Calculations on Si2Cl6 on tetragonal MoSi2(112), Si-terminated, precovered with (CH3)3CN (2.4 nm⁻²) (periodic surface cell of 1.65 square nanometres) with rev-vdW-DF2 (remark: this method missed its lab check on clean surfaces; the clean surface's cell may differ in width) yield an adsorption energy relative to that on the clean surface (positive = destabilized) of 0.06 eV.
Calculations on Rh(CH2CHCHCH2)Cp adsorbed on Rh(211) precovered with 7.3 CO per nm² (1.78 nm² cell) with rev-vdW-DF2 (remark: this method missed its lab check on clean surfaces; it binds differently on the clean surface) yield an adsorption energy relative to that on the clean surface (positive = destabilized) of 0.73 eV.
Calculations on Ru(CH2CHCHCH2) on O-precovered Ru(10-15) (8.9 O/nm²) (periodic surface cell of 1.35 square nanometres) with r2SCAN+rVV10//rev-vdW-DF2 (remark: the same calculation in rev-vdW-DF2 missed its lab check on clean surfaces; the layer rearranges into a higher form than its reference, and a lower one may exist; the search may have missed a lower arrangement of the layer; it binds differently on the clean surface) yield an adsorption energy relative to that on the clean surface (positive = destabilized) of 1.62 eV.
Calculations on a chemisorbed N atom on cyclopentadienyl-modified Mo(110) (2.3 ligands/nm²) (periodic surface cell of 1.75 square nanometres) with RPBE//rev-vdW-DF2 (remark: the same calculation in rev-vdW-DF2 missed its lab check on clean surfaces; the clean surface's cell may differ in width) yield an adsorption energy relative to that on the clean surface (positive = destabilized) of 0.02 eV.
With optB88-vdW//rev-vdW-DF2, we obtain for C2H5 adsorbed on the Ir(111) surface with 1.9 preadsorbed EtCp ligands per nm² (periodic surface cell of 1.61 square nanometres) (remark: the same calculation in rev-vdW-DF2 missed its lab check on clean surfaces; the clean surface's cell may differ in width) an adsorption energy relative to that on the clean surface (positive = destabilized) of -0.04 eV.
With RPBE//rev-vdW-DF2, we obtain for NbBr5 adsorbed on Si-terminated NbSi2(10-12) precovered with 6.5 Br per nm² (periodic surface cell of 1.53 square nanometres) (remark: the same calculation in rev-vdW-DF2 missed its lab check on clean surfaces; the surface itself rearranges; an adsorbed state may be short-lived; it may split as it lands; it binds differently on the clean surface) an adsorption energy relative to that on the clean surface (positive = destabilized) of 1.50 eV.
With r2SCAN+rVV10//rev-vdW-DF2, we obtain for SiH3N(CH3)2* on Co/Si-terminated CoSi(100) bearing 3.2 pre-adsorbed N,N′-dimethylacetamidinate (Me-amd) ligands per nm² (1.56 nm² cell, Me-amd: N,N'-dimethylacetamidinate) (remark: the same calculation in rev-vdW-DF2 missed its lab check on clean surfaces; it may split as it lands; an adsorbed state may be short-lived; the layer has a lower arrangement that the search missed; the slab's lower magnetic state isn't used; the clean surface's cell may differ in width) an adsorption energy relative to that on the clean surface (positive = destabilized) of 1.52 eV.
Calculations on atomic Al adsorbed on Al-terminated θ-CuAl2(001) precovered with 8.2 F per nm² (periodic surface cell of 1.83 square nanometres) with r2SCAN+rVV10//rev-vdW-DF2 (remark: the same calculation in rev-vdW-DF2 missed its lab check on clean surfaces; the surface itself rearranges; may include a further rebuilding of the surface; the clean surface's cell may differ in width) yield an adsorption energy relative to that on the clean surface (positive = destabilized) of 0.35 eV.